Computed values

[SCAN+rVV10] tetragonal NiCoS2 (P-4m2, tetragonal): V/N = 16.2 Å3/atom